Computed values

Crystal, Symmetry, Case, Method, Remark, Fermi contact hyperfine parameter a of ¹¹⁵In [MHz], Anisotropic ¹¹⁵In hyperfine interaction constant b (A∥ = a + 2b) [MHz]
bixbyite indium(III) oxide, -, "Oᵢ, charge -1, spin 1/2, about C1 symmetry, nucleus: In with 7 O at 2.15 to 2.42 Å, 2.15 Å from the atom with the most spin", HSE06, this charge is never the stable one; the isotropic part lacks core polarization, -138, -4.46
IGZO, "P2/m, No. 10", "Nᵢ, Ga and Zn ordered in rows, charge +1, spin 1, about Cs symmetry, nucleus: In with 6 O at 2.10 to 2.31 Å, 2.95 Å from the atom with the most spin", HSE06, this charge is never the stable one; the isotropic part lacks core polarization, 20.9, 3.60